First-principles data

[HSE06 ΔSCF on r2SCAN geometries] a-InGaZnO₄ cooled at a rate of 270 × 10¹² K/s, random atom, pristine structure (remark: not checked against measurements; a learned potential made the glass): average Ga 2p binding energy shift of 16 sites with respect to the Ga average in the defect-free film = 0.07 eV, lowest Ga 2p core-level shift among 16 sites, relative to the mean Ga 2p binding energy of the defect-free film = -0.38 eV, maximum ΔEB(Ga 2p) over 16 sites, referenced to the mean for Ga in the defect-free film = 0.60 eV, Ga 2p binding energy shift scatter (1σ, 16 sites) = 0.25 eV, mean Ga 2p core-level binding-energy shift over the 10 sites bonded to 4 O (relative to the Ga mean in the defect-free film) = 0.13 eV, mean Ga 2p core-level binding-energy shift over the 6 sites bonded to 5 O (relative to the Ga mean in the defect-free film) = -0.02 eV